According to DFT (r2SCAN), HfTiV$_{2}$O$_{8}$ [P2] (at p = 4.5 GPa) has a magnetic moment per atom of 0.2 Bohr magnetons per atom.
At the DFT (PBE) level, LaLuO3 [P3m1] (+1% biaxial strain in the (0001) plane) shows a relative change in the (0001) interplanar spacing of -1.219 %.
According to LAK, ordered Hf$_{0.5}$Zr$_{0.5}$O$_{2}$ [R$\bar{3}$m] has a CBM effective mass of 1.06 mₑ.
At the MACE-MPA-0 (machine-learned potential) level, SnSi7 [P-43m] shows a mean atomic volume of 22 Å³ per atom.